hybrid DFT (HSE06) predicts that an O vacancy with added 2 F near the interface of amorphous Al2O3 on amorphous SiO2 (1.7 Å into the amorphous SiO2 from interface 1) (remark: one site in one model; includes a wider rearrangement of the stack; involves a charge at which the stack's own anions bond to each other; its depth differs with its charge; this method missed its lab check) has a transition level above valence band of amorphous Al2O3 (+2/+1) of 0.46 eV.